Computed values

antipolar orthorhombic Pbca Hf0.5Zr0.5O2 with an uncompensated oxygen-vacancy concentration of 1.56% of O sites, Hf16Zr16O63 SQS supercell, one configuration, matched to the polar phase's (111) plane at -2% biaxial strain, own lowest-energy orientation | r²SCAN+rVV10 | effective coordination of Hf atoms: 6.8 | d_mean(Hf), bond length: 2.122 Å | effective coordination of Zr atoms: 6.6 | d_mean(Zr), bond length: 2.130 Å | effective coordination of O atoms: 3.4 | d_mean(O), bond length: 2.124 Å